Simulation summary

r²SCAN+rVV10 gives the band of the bend of OH bonded to two Hf (mixed with the rock of CH3 bonded to Si; the lower in wavenumber of 2 such; one mode per cell) at the reacting site after the step O-H* + SiMe3Cl → O-SiMe3* + HCl on hydroxylated m-HfO2(-111) surface (OH coverage: 2.3 nm⁻² terminal, 2.3 nm⁻² bridging) (simulation cell of 1.3 nm²) (remark: the product may have lower forms) a share of the assigned vibration in the band of 49 %.

HSE06 on r²SCAN+rVV10 geometries gives 3R-stacked bilayer WSe2 (AbA BcB) (stacking listed bottom to top, anions in uppercase) (remark: not checked against measurements) a VB1–VB2 splitting at K of 51 meV and an interlayer electrostatic potential difference (top minus bottom, averaged over each layer's atoms) of -43.7 mV.